First-principles data

AlMoO3 in R3c | r2SCAN+U | largest atomic moment 1.72 μB | magnetisation 0.00 T | lead of parallel spins over the best other order -3 meV per magnetic atom
Cd7Nb2V5 in P4/mmm | DFT-r2SCAN (remark: the magnetic order is undecided) | largest atomic moment 0.61 μB | magnetisation 0.00 T | size of the spin polarisation at Fermi level 0.00 % | lead of parallel spins over the best other order -1 meV per magnetic atom
CeHfSbO6 in P-31c | DFT-HSE06 (remark: the magnetic order is undecided) | largest atomic moment 0.95 μB | magnetisation 0.09 T | lead of parallel spins over the best other order 0.0 meV per magnetic atom
MnO5Y2 in C2/m | DFT-PBEsol | largest atomic moment 2.36 μB | magnetisation 0.00 T | lead of parallel spins over the best other order -8 meV per magnetic atom